Q: What does r2SCAN give for GaB2P2Sb (P3m1)?
A: The m_e* is 0.33 mₑ.

Task: estimate the LDA result for Sc2Si4O11 (P-1) (+1.6% uniaxial strain along [100]).
Answer: m_e* 1.95 mₑ

Q: What does mTASK give for BaTiO3 (Amm2) (+1.5% shear strain between [010] and [100])?
A: The m_e* is 0.87 mₑ.
In experiments on unstrained BaTiO3 (phase not stated), the electron mass is 10 m_e (smallest effective mass, slightly oxygen-deficient).

Task: estimate the PBEsol result for sodium aluminum chromium oxide (NaAlCr2O8) (C2/m, monoclinic).
Answer: m_e* 2.57 mₑ

Task: estimate the r2SCAN+D3(BJ) result for C4H5N3O2 (P1, triclinic) (at 2 GPa) (remark: doubtful).
Answer: m_e* 2.86 mₑ

Q: What does r2SCAN give for copper manganese indium sulfide (CuMn2InS4) (I-42m, tetragonal) (on the lattice of CuMn2InSe4)?
A: The m_e* is 0.26 mₑ.

Task: estimate the rVV10 result for C18H10I2O2S2 (P21/c, monoclinic).
Answer: m_e* 1.35 mₑ

Q: What does HISS give for MgAt2 (I-42d, tetragonal)?
A: The m_e* is 0.24 mₑ.